Computed values

m-HfO<sub>2</sub>(001), bare and reconstructed, then with O replaced by 2 Br at 0.9 per nm², recoil ejection of Br from the surface, Br recoil perpendicular to and away from the surface, outermost site, 1 Br–Hf surface bond, cell area 1.06 nm², 0 K / r2SCAN molecular dynamics (remark: not checked against measurements; the fragment may still share charge with the slab where its flight was stopped; from the kinematics of one elastic head-on hit from behind, so not a sputtering threshold) / incident He ion energy E<sub>i</sub> at which T<sub>max</sub> reaches the recoil threshold: 32.6 eV / incident Ne ion energy E<sub>i</sub> at which T<sub>max</sub> reaches the recoil threshold: 9.20 eV / incident Ar ion energy E<sub>i</sub> at which T<sub>max</sub> reaches the recoil threshold: 6.66 eV / incident Kr ion energy E<sub>i</sub> at which T<sub>max</sub> reaches the recoil threshold: 5.93 eV / incident Xe ion energy E<sub>i</sub> at which T<sub>max</sub> reaches the recoil threshold: 6.30 eV / threshold incident electron energy E<sub>th</sub> for knock-on ejection: 183 keV
initially bare TiN(100), then modified (added O: 8.4 per nm²), recoil ejection of Ti from the surface, kick along the outward normal to the Ti atom, which has 1 Ti-N and 4 Ti-O bonds to the surface and lies 0.25 Å below the highest atom, 0.71 nm² cell at 0 K / r2SCAN molecular dynamics (remark: not checked against measurements; the free atom's calculated spin isn't the real one's; from the kinematics of one elastic head-on hit from behind, so not a sputtering threshold) / incident He ion energy E<sub>i</sub> at which T<sub>max</sub> reaches the recoil threshold: 67.0 eV / incident Ne ion energy E<sub>i</sub> at which T<sub>max</sub> reaches the recoil threshold: 22.9 eV / incident Ar ion energy E<sub>i</sub> at which T<sub>max</sub> reaches the recoil threshold: 19.3 eV / incident Kr ion energy E<sub>i</sub> at which T<sub>max</sub> reaches the recoil threshold: 20.6 eV / incident Xe ion energy E<sub>i</sub> at which T<sub>max</sub> reaches the recoil threshold: 24.4 eV / threshold incident electron energy E<sub>th</sub> for knock-on ejection: 318 keV